Computed values

According to r2SCAN, CdZnGeSe4 (I-4) (+2.4% uniaxial strain along [100], other dimensions held) has a strain energy of 2.779 meV/atom and a uniaxial stress (tension positive) of 1.428 GPa.
At the SOGGA11 level, ReVB2 (Amm2) shows a formation energy from the elements of -0.5 eV atom⁻¹.
According to MACE-MPA-0 (machine-learned potential), Bi3 Cs1 Mg4 (P4/mmm, tetragonal) has a lowest q = 0 optical phonon frequency ν_opt (minus sign if imaginary) of 37.06 1/cm.
At the r2SCAN+SOC level, ordered In0.8Ga0.2N (I-4, tetragonal) shows an average volume per atom of 15 Å^3/atom.
According to HSE06, Cu2 O5 Sc2 Sr3 Te2 (I4/mmm, tetragonal) has an average volume per atom of 17 Å^3/atom.
According to HSE06, K1 Na2 O4 V1 (I-42m, tetragonal) (pressure: 5 GPa) has a calculated direct band gap of 5.722 eV.
According to PBEsol+DMFT, Al1 Mo1 (Pmma, orthorhombic) has a maximum long-time d-shell magnetic moment in the paramagnetic phase of 0.097 μB, a largest instantaneous d-electron local moment of 1.745 μB and an effective mass enhancement of 1.109.
According to optB88-vdW, Bi1 Ir1 Te1 (Pca21, orthorhombic) has an electron effective mass of 2.78 m₀.
According to HSE06, Al1 Mn1 Te1 (F-43m, cubic) (in the MnRhTe lattice) has a net magnetization of 1.3 Bohr magnetons per atom.
At the SevenNet-l3i5+D3(BJ) (machine-learned potential) level, Al3 As4 B3 Sb2 (P3m1, trigonal) shows a bulk modulus of 74 GPa.
At the PET-OMAD-S (machine-learned potential) level, Al5 Ga1 N6 (P31m, trigonal) shows a formation energy from the elements of -1.3 eV atom⁻¹.
According to WC, Cu1 Pd2 Sn2 (P-3m1, trigonal) has an average volume per atom of 18 Å^3/atom.